DFT results

Within r2SCAN, Li4VTcO8 (F-43m) is found to have a net magnetization of 0.00 Bohr magnetons per atom.